{"compound": "Cs2 Se1 Te2 V1", "space_group": "C2/m", "method": "r2SCAN+rVV10", "mean Bader basin volume (Cs) [Å³]": 40.7, "mean Bader basin volume (V) [Å³]": 12.3, "mean Bader basin volume (Te) [Å³]": 57.6, "mean Bader basin volume (Se) [Å³]": 38.9}
{"compound": "Cs3Zr2I9", "space_group": "P63/mmc", "method": "r2SCAN+rVV10", "mean Bader basin volume (Cs) [Å³]": 40.5, "mean Bader basin volume (Zr) [Å³]": 15.5, "mean Bader basin volume (I) [Å³]": 48.8}